Simulation summary

formula	case	theory	remark	estimated kinetic energy remaining in the outward motion of Ga once free of the surface, given a recoil of 9.38 eV [eV]
GaAs(100)-(2×2), ending in As-S pairs	recoil ejection of Ga from the surface, surface-normal outward recoil, Ga with 3 Ga-As / 1 Ga-S bonds to the surface, 1.50 Å below the topmost atom, lateral cell 1.28 nm², 0 K	r2SCAN molecular dynamics	not checked against measurements	0.61